DFT results

Crystal	Space group	Functional	E_f [eV/atom]
ZnAc2O4	I4/mmm	DFT (LDA)	-3.13
Sr4Mg2SbAs3	Cm	PET-OMat-S (machine-learned potential)	-1.02
TiMo2CN2	Cm	DFT (r2SCAN)	-0.87
Cd2V2O7	C2/m	SCAN+rVV10	-2.23